First-principles data

formula	space group	system	experimental value	method	remark	result
Ir2CoNi	I-4m2	-	-	r2SCAN	-	density of states within about 0.4 eV of the Fermi energy 1.252 states/eV per atom
CrB-type vanadium monoboride	-	-	formation enthalpy = -138.49 kJ/mol (298 K)	PBEsol	-	formation enthalpy -0.89 eV atom⁻¹
ZrMnCoPb	F-43m	-	-	rev-vdW-DF2	not the ground state; doubtful: it includes the strain energy of another functional's geometry	formation enthalpy 0.11 eV atom⁻¹
BeHgGe2As4	I-4	-	-	r2SCAN	-	mh* (harmonic average over directions) 0.081 m0
Sc2InAlN4	Pm	-	-	LAK	doubtful	mh* (harmonic average over directions) 1.209 m0
MnFeCoGa	I-4m2	superlattice, 3/3 stacking	-	PBEsol	doubtful	density of states within about 0.4 eV of the Fermi energy 0.837 states/eV per atom; spin polarization near the Fermi level 32.64 %; maximum site-projected spin moment 2.489 μ_B
BaAg2ZnGe	Imm2	-	-	PBEsol	-	volume 22.4 Å³ per atom
La2C2N4BrCl	P-1	superlattice, 2/2 stacking	-	r2SCAN	doubtful	electron effective mass 2.08 m0
KAu2As	I-42d	-	-	r2SCAN	-	volume 32.0 Å³ per atom
tetragonal zircon bismuth vanadate	-	-	-	PBEsol	-	formation enthalpy -2.02 eV atom⁻¹
Co4Mn2GaSi	P4/nmm	2 + 2 superlattice	-	r2SCAN	-	net magnetic moment μ 1.15 μB per atom
Nb3Ru	Cmcm	-	-	optB88-vdW	-	density of states within about 0.4 eV of the Fermi energy 0.656 states/eV per atom